First-principles data

At the a mean-field microkinetic model on rev-vdW-DF2 (worse than guessing on published processes) level, Ir thermal ALD on the Ir(111) surface with Ir(acac)3 as the precursor and O3 as the co-reactant (doses: 10 Pa for 2 s then 100 Pa for 10 s, with 5 s purges, acac: acetylacetonate) (remark: this model missed its lab check; the model has no sink for the precursor's carbon, so any that stays limits growth; saturation is unsure, as dense layers rebuild the surface; no growth of Ir, with solid IrO2 favoured; that may be false, as this functional puts deposition too far uphill) shows a net per-cycle Ir growth at 100 °C of 0.00 atoms/nm².